First-principles data

RbPdF6 (11-20) (R-3m) (3.9 Å film) was studied in r2SCAN+rVV10, where its density of states within about 0.2 eV of the Fermi level equals 1.678 states/eV per atom.